Simulation summary

## RuPdP (F-43m, no. 216)
r2SCAN+SOC results
DOS near E_F (about ±0.2 eV): 0.391 states/eV per atom
average band velocity magnitude at E_F: 7.175 10⁵ m/s

## Ga3Al2P2Sb3 (R3m, no. 160), in the Ga3Al2As2Sb3 lattice
HSE06 results
minimum optical phonon frequency ω_min at the Γ point (imaginary modes negative): 39.62 cm⁻¹

## Mg4CdZnO6 (P-3m1), -0.8% uniaxial strain along [0001]
PET-OMat-S (machine-learned potential) results
average volume per atom: 10.3 Å3/atom

## Mg3ZnO4 (Pmmm, no. 47)
BLYP+D3 results
average volume per atom: 9.6 Å3/atom

## K2NaInBr4 (P2/m)
SevenNet-l3i5 (machine-learned potential) results
average volume per atom: 35.7 Å3/atom

## Ni3InSi2 (P6/mmm, no. 191)
LDA results
DOS near E_F (about ±0.2 eV): 0.294 states/eV per atom

## Na3LiB2F10 (C2/m, no. 12)
HSE06 results
calculated band gap: 9.07 eV

## strontium orthosilicate (Sr2SiO4) (I4/mmm, no. 139)
r2SCAN results
calculated density: 5.263 g/cm^3
mean NN distance: 2.031 Å
lattice parameter a: 3.709 Å
c-axis length: 12.26 Å
mean bond length between the Sr site and its 9 nearest neighbours: 2.591 Å
measured: Sr2SiO4 (orthorhombic, Pnma): density 4.5 g/cm³ (298 K)